First-principles data

Q: What does rev-vdW-DF2 give for an ordered monolayer of the carboxylic acid C13H26O2 (R-COOH → RCOO* + ½ H2, R = dodecyl) on unmodified titanium (0001) (areal density 4.49 nm⁻², 1-molecule supercell) (remark: this kind of calculation missed its lab check; r2SCAN+rVV10's magnetism here may be an artefact; such tilts were far too large; a carboxylate has bent over, and binds through its carbon too; without spin, though the layer may be magnetic)?
A: The tail tilt angle θ from the surface normal is 40 degrees.

Task: estimate the rev-vdW-DF2 result for an ordered monolayer of the phosphonic acid C11H23O3P (R-PO(OH)2 → RPO3H* + ½ H2, R = undec-10-enyl) on unmodified gold (111) (areal density 3.43 nm⁻², 1-molecule supercell) (remark: this kind of calculation missed its lab check; such tilts were far too large; without the herringbone reconstruction).
Answer: tail tilt angle θ from the surface normal 54 degrees

Q: What does rev-vdW-DF2 give for an ordered monolayer of the phosphonic acid C12H24F3O3P (R-PO(OH)2 → RPO3H* + ½ H2, R = 12,12,12-trifluorododecyl) on unmodified cobalt (0001) (areal density 4.76 nm⁻², 1-molecule supercell) (remark: this kind of calculation missed its lab check; such tilts were far too large)?
A: The tail tilt angle θ from the surface normal is 35 degrees.

Q: What does rev-vdW-DF2 give for an ordered monolayer of the sulfonic acid C8H18O3S (R-SO3H → RSO3* + ½ H2, R = octyl) on pristine RuAl(110) (areal density 3.99 nm⁻², 1-molecule supercell) (remark: this kind of calculation missed its lab check; r2SCAN+rVV10's magnetism here may be an artefact; such tilts were far too large)?
A: The tail tilt angle θ from the surface normal is 41 degrees.

Q: What does rev-vdW-DF2 give for an ordered monolayer of the carboxylic acid C11H5F17O2 (R-COOH → RCOO* + ½ H2, R = 1H,1H,2H,2H-perfluorodecyl) on unmodified aluminum (111) (areal density 3.63 nm⁻², 1-molecule supercell) (remark: this kind of calculation missed its lab check; such tilts were far too large)?
A: The tail tilt angle θ from the surface normal is 33 degrees.